Simulation summary

Zn on Ga's site next to Zn on Ga's site in wurtzite GaN (P63mc) (charge -1, spin 1/2, about Cs symmetry, nucleus: Ga with 4 N at 1.92 to 1.96 Å, 3.69 Å from the atom with the most spin, mean of 2 alike) was studied in PBEsol on HSE06 geometries, where its ⁶⁹Ga quadrupolar coupling constant CQ equals -8.76 MHz and its site spin magnetisation (Voronoi-cell integration) equals -0.001 electrons.